Computed values

α-cristobalite SiO2(101) with 4.9 single silanols per nm², gain peak (mostly the antisymmetric Si-O stretch of O bonded to two Si) in the infrared difference spectrum (after less before, reacting groups only, field normal to the surface, 20 cm-1 line width) of the step O-H* + SiMe2(NMe2)2 → O-SiMe(NMe2)2* + CH4, 1.6 nm² cell | r2SCAN+rVV10 (remark: not checked against measurements; the product may have lower forms) | infrared intensity gained (per cell, as that of one line of the same height): 270 km/mol